When the Mo5NbTi(100) surface (Fmm2) (7.9 Å thick layer) is calculated with GGA-PBEsol, the work function φ is 3.94 eV. When a (100) film of HfPtPd2 (about 10 Å thick ({110} on the underlying tetragonal axes), with Cu for the outermost Pd) is calculated with HISS (remark: doubtful: this k-mesh is coarse for a metal), the work function φ is 4.09 eV. When the (11-20) surface of CaIn2Ge2 (P-3m1) (8.9 Å film) is calculated with TM (remark: doubtful), the work function φ is 3.84 eV. We ran GGA-PBEsol on a thin film exposing the (010) face of Sr5Si4 (film thickness ~7 Å) and found that its work function φ is 3.14 eV. We ran r²SCAN on the Al2CuAg2(010) surface (Imm2) (5.6 Å thick layer) and found that its work function φ is 4.22 eV. When the (010) surface of Cd5ZnO6 (C2/m) (4.9 Å film) is calculated with PBEsol+D3 (remark: doubtful), the work function φ is 4.56 eV. When the SnNi2Ti2(100) surface (P4_2/mnm) (13.5 Å thick layer) is calculated with GGA-PBEsol, the work function φ is 3.91 eV. We ran r²SCAN on the (101) surface of Sr4IrAu (P4/mmm) (12.7 Å film) and found that its work function φ is 2.61 eV. When the GaZnTi(11-20) surface (P-6m2) (16.7 Å thick layer) is calculated with HSEsol, the work function φ is 4.76 eV. We ran DFT-LDA on the Ga5Mn2(100) surface (P4/mbm) (8.7 Å thick layer) and found that its work function φ is 4.29 eV. We ran GGA-PBEsol on the La5Ca(110) surface (P4/mmm) (7.7 Å thick layer) and found that its work function φ is 2.94 eV. We ran DFT-LDA on a sheet of VCl3 (P-31m) (2 layers) and found that its work function φ is 5.97 eV.